SnLiNO in Pmmn was studied in MACE-MPA-0 (machine-learned potential), where its E_f equals -1.0 eV atom⁻¹.